Calculated properties

We ran LAK + Boltzmann transport on a (110)-oriented CsCl-type RhAl surface with extra RhAl lattice sites filled at random to a coverage of 0.25 monolayer (averaged over 2 independent structures, in-plane cell area 100 Å²) (remark: the same calculation in r2SCAN missed its lab check on pure metals; a wider cell would probably scatter more) and found that its diffuse scattering fraction 1 - p (0 for specular scattering) is 0.447, its excess resistivity × film thickness per surface, thick-film limit, mean over current directions is 13.11 μΩ cm nm, its one surface's contribution to (ρ − ρ0)d in a thick film with current along [001] is 16.29 μΩ cm nm and its one surface's contribution to (ρ − ρ0)d in a thick film with current along [1-10] is 10.00 μΩ cm nm.

When fcc Cu(331) with a flat, clean surface (primitive surface cell) is calculated with LAK + Boltzmann transport (remark: the same calculation in r2SCAN missed its lab check), the diffuse scattering fraction 1 - p (0 for specular scattering) is 0.340, the excess resistivity × film thickness per surface, thick-film limit, mean over current directions is 4.34 μΩ cm nm, the one surface's contribution to (ρ − ρ0)d in a thick film with current along [1-10] is 1.48 μΩ cm nm, the one surface's contribution to (ρ − ρ0)d in a thick film with current along [11-6] is 7.19 μΩ cm nm, the unrelaxed 1 − p, with p the Fuchs specularity parameter (0 for specular reflection) is 0.341 and the surface-scattering contribution to the resistivity–thickness product per surface, thick-film limit, for fully diffuse scattering (p = 0) is 12.75 μΩ cm nm.